Calculated properties

Within ωB97M(2) with measured sublimation enthalpies and rev-vdW-DF2's formation energy of the solid, the reaction Ti(CH3CH(CH3)O)4(g) + 3 SiH3Cl(g) → TiSi2(s) + SiHCl3(g) + 4 CH3C(CH3)O(g) + 6 H2(g) (remark: the same calculation in ωB97M-V missed its lab check) is found to have a ΔH<sub>rxn</sub>(298 K) of 4.22 eV.